DFT results

Ba2HfIrO6 [#194] by r2SCAN -> E_form -2.8 eV/atom
Mg3Rh2Sb4 [#166] by r2SCAN+rVV10 -> E_form -0.4 eV/atom
SnVO3F [#31] by r2SCAN+rVV10 (remark: the magnetic order is undecided) -> largest site-resolved magnetic moment 1.48 μB, spontaneous magnetization 0.34 T
Ni2Sc2O5 [#2] by r2SCAN+U -> largest site-resolved magnetic moment 1.67 μB, spontaneous magnetization 0.00 T, lowest energy among non-FM spin configurations, referenced to FM -76 meV per magnetic atom
MnAlO2(BO3) [#14] by r2SCAN+U -> cell volume per atom 8 Å³/atom
Ti2Ru2Si [#164] by r2SCAN -> magnetic moment 0.0 Bohr magnetons per atom
Sr3Co2O5(OH)2 [Amm2] by derived from the RPA on the spins' coupling (on r2SCAN+U's orbitals) -> RPA energy of the ferromagnetic state relative to the most stable antiparallel order 374 meV per magnetic atom
YFeGe [#63] by r2SCAN -> E_form -0.4 eV/atom
YCoHfN3 [#59] by r2SCAN -> cell volume per atom 12 Å³/atom
CeCoB4 [P4/mmm] by r2SCAN -> density 6.59 g/cm3, E_compound − E_competing phases -21 meV per atom, cohesive energy (E_coh) 6.17 eV/atom, DOS at EF 0.57 per eV per atom
Bi2PtO6 [P212121] by r2SCAN+rVV10 -> density 9.47 g/cm3, E_compound − E_competing phases 48 meV per atom, cohesive energy (E_coh) 4.16 eV/atom, DOS at EF 0.03 per eV per atom
KV3Si6O17 [#9] by r2SCAN+U+rVV10 -> E_form -2.9 eV/atom
Sc2RhO5 [#31] by PET-OMat, harmonic, on a structure that the potential relaxed and DFT didn't -> frequency of the softest zone-centre optic mode with a machine-learning interatomic potential (negative when imaginary) 11 cm⁻¹, ω_max(Γ) (MLIP, no LO-TO splitting) 739 cm⁻¹, minimum phonon frequency over cell-doubling q-points with a machine-learned interatomic potential (negative values denote imaginary frequencies) 5 cm⁻¹, MLIP minimum phonon frequency ω_min (negative if imaginary, otherwise 0) 0 cm⁻¹, upper limit of the phonon spectrum predicted by an ML potential 739 cm⁻¹, mean phonon frequency ⟨ω⟩ (MLIP) 372 cm⁻¹
ZnGe2P2 [P1] by r2SCAN+rVV10 -> density 4.46 g/cm3, E_compound − E_competing phases 35 meV per atom, cohesive energy (E_coh) 3.57 eV/atom
BaAs2O6 [#213] by r2SCAN -> E_form -1.9 eV/atom
Ba3Mg4Hg2Bi6 [C2/m] by r2SCAN -> calculated VBM–CBM gap 0.0 eV